Computed values

Task: estimate the GGA-PBEsol result for Al3 Ga4 N7 (Cm).
Answer: ΔHf -0.95 eV/atom